Simulation summary

| Crystal | Symmetry | Case | Functional | Remark | E_vac − E_CBM [eV] |
|---|---|---|---|---|---|
| CaSn2S3(1 1 0) slab | #139 | 5.7 Å slab | r2SCAN+SOC | - | 2.52 |
| Hg3SSe2(1 0 0) slab | #36 | 12.8 Å slab | DFT (r2SCAN) | - | 4.93 |
| InGa2AlO6(1 0 0) slab | #15 | 9.3 Å slab | DFT (PBEsol) | - | 4.82 |
| Ga2MnWO8(0 1 0) slab | #65 | 10.0 Å slab | DFT (r2SCAN) | - | 6.35 |
| Sb4SSeTe4 | #8 | 2D slab, number of layers: 1 | LAK | doubtful | 3.89 |
| Li2RaSiS4(1 0 0) slab | #121 | 9.9 Å slab | N12 | - | 2.79 |
| LaPSe(1 1 0) slab | #62 | 10.3 Å slab | DFT-LDA | - | 3.56 |
| FeCN2 (iron carbodiimide) | #194 | (11-20) surface plane, 7.6 Å slab | hybrid DFT (HSE06) | not the ground state; doubtful | 3.12 |
| Li2O | Fm-3m | (110) surface, 11.3 Å film | hybrid DFT (HSE06) | - | 1.09 |
| NaLuO2(10-10) slab | #166 | 9.5 Å slab | DFT (PBEsol) | - | 2.42 |
| CaBi2O4(0 0 1) slab | #12 | 18.3 Å slab | PBEsol+D3(BJ) | - | 3.62 |
| GeSc2Te4(1 0 0) slab | #119 | 5.8 Å slab | hybrid DFT (HSE06) | - | 3.84 |
| Hg5S3Se2 | C2 | (100) surface, 18.9 Å film | DFT (r2SCAN) | - | 5.33 |
| GdO2(0 1 0) slab | #12 | 3.9 Å slab | hybrid DFT (HSE06) | - | 1.19 |
| K2TiF5(1 0 0) slab | #71 | 9.9 Å slab | hybrid DFT (HSE06) | - | 1.01 |
| BaCa2Br6 | P-31m | (11-20) surface, 3.7 Å film | hybrid DFT (HSE06) | - | 2.30 |
| Bi2S2Se(0 1 0) slab | #71 | 13.8 Å slab | DFT (PBEsol) | - | 4.40 |
| CdHg2Zn2Se5(1 0 0) slab | #119 | 4.2 Å slab | DFT (PBEsol) | - | 3.92 |
| Sc2CrH6(1 1 1) slab | #225 | 15.0 Å slab | HLE16 | - | 3.30 |
| BaBiS2F(1 0 0) slab | #129 | 4.2 Å slab | r2SCAN+SOC | - | 4.36 |
| SrCa3Ge2(1 1 0) slab | #26 | 12.8 Å slab | DFT (r2SCAN) | - | 2.01 |
| RbO4I(0 0 1) slab | #88 | 6.5 Å slab | MVS | - | 4.05 |
| CdSiN2(0 1 0) slab | #33 | 16.7 Å slab | DFT-LDA | - | 4.39 |
| InGa3N2Sb2 | Cm | (010) surface, 9.5 Å film | v2-sregTM | - | 4.22 |